{"formula": "atomic oxygen on the W(110) surface following a 300 L O₂ exposure at 600 K", "xc": "kinetic Monte Carlo on r2SCAN", "Θ(O) [ML]": 0.97}